Simulation summary

Compound & Method & Remark & Result \\
\hline
CH3OH(ads) → CH3O(ads) + H(ads) on the Mo(321) surface & harmonic transition-state theory on RPBE//rev-vdW-DF2 & - & base-10 logarithm of the forward reaction rate constant in s⁻¹ at 200 °C 10.3; base-10 logarithm of the forward reaction rate constant in s⁻¹ at 300 °C 10.8; base-10 logarithm of the forward reaction rate constant in s⁻¹ at 400 °C 11.2; log10 of the reverse reaction rate per site in s⁻¹ at unit coverages and 300 °C -4.9; log10 of the reactive sticking probability at 300 °C -1.9 \\
the reaction SiCl2CH3* → CH3* + SiCl2* on Ru(0001) & harmonic transition-state theory on r2SCAN+rVV10//rev-vdW-DF2 & the same calculation in rev-vdW-DF2 missed its lab check on barriers & base-10 logarithm of the forward reaction rate constant in s⁻¹ at 200 °C 5.1; base-10 logarithm of the forward reaction rate constant in s⁻¹ at 300 °C 6.4; base-10 logarithm of the forward reaction rate constant in s⁻¹ at 400 °C 7.2; log10 of the reverse reaction rate per site in s⁻¹ at unit coverages and 300 °C 5.0 \\